First-principles data

LaMnN$_{2}$(100) surface (space group #59), terminated by LaMnN$_{2}$ over LaMnN$_{2}$
functional: DFT (r2SCAN)
surface energy: 1.49 J/m²

Ba$_{2}$CoAuN(100) surface (space group #123), terminated by a half-occupied layer of BaAu over BaCoN
functional: DFT (r2SCAN)
surface energy: 0.66 J/m²

C9H4FeN2O4 (space group P21/c), (001) surface, ending in H (out of CH2) over N (out of CN), C (out of CH), H (out of CH), C (out of CN), N, CH (out of CH2) and C
functional: r2SCAN+rVV10
surface energy: 0.43 J/m²

Sr2ZnBiN (space group P21/m), (001) surface, ending in Sr over Bi
functional: r2SCAN+rVV10
surface energy: 0.66 J/m²

ZnSc$_{2}$Se$_{4}$(110) surface (space group #227), terminated by a half-occupied layer of ScSe$_{2}$ over ZnScSe$_{2}$
functional: DFT (r2SCAN)
surface energy: 0.80 J/m²

Ba₂TmCu₃O₆(101) slab (space group P4/mmm, tetragonal), outermost layer CuO, subsurface Ba
functional: DFT (r2SCAN)
surface energy: 1.11 J/m²

LaRu$_{2}$Si$_{2}$(001) surface (space group #139), terminated by a half-occupied layer of La over Si
functional: DFT (r2SCAN)
surface energy: 1.36 J/m²

rock-salt InAs (space group Fm-3m), (100) surface, ending in InAs over InAs
functional: DFT (r2SCAN)
surface energy: 0.42 J/m²
expt.: InAs (F-43m): surface energy = 0.43 J/m² (single crystal, (110) face, indentation)

PrPS$_{4}$(101) surface (space group #142), terminated by 3 S over 2 S
functional: DFT (r2SCAN)
surface energy: 0.31 J/m²

Ba2MgSeO6 (space group Fm-3m), (111) surface, ending in half a plane of Mg over Ba
functional: DFT (r2SCAN)
surface energy: 1.11 J/m²

MgCo$_{2}$S$_{4}$(111) surface (space group #227), terminated by a half-occupied layer of Co over Mg
functional: DFT (r2SCAN)
surface energy: 1.27 J/m²

CsCl-type ZrIr(111) surface, terminated by a half-occupied layer of Zr over Ir
functional: DFT (r2SCAN)
surface energy: 1.55 J/m²

Cu3NbSeS3 (space group R3m), (11-20) surface, ending in half a plane of Cu2S2 over CuNbSeS
functional: DFT (r2SCAN)
surface energy: 0.64 J/m²

naldrettite (Pd$_{2}$Sb), (130) face, terminated by Pd over Sb, Sb, Pd and Pd
functional: DFT (r2SCAN)
surface energy: 0.93 J/m²

BaSr$_{2}$AlO$_{4}$F(112) surface (space group #140), terminated by a half-occupied layer of Al$_{2}$F$_{2}$ over O
functional: DFT (r2SCAN)
surface energy: 1.09 J/m²

YMn₂Ge₂(001) slab (space group I4/mmm, tetragonal), outermost layer a half-occupied layer of Y, subsurface Ge and 2 Mn
functional: DFT (r2SCAN)
surface energy: 1.22 J/m²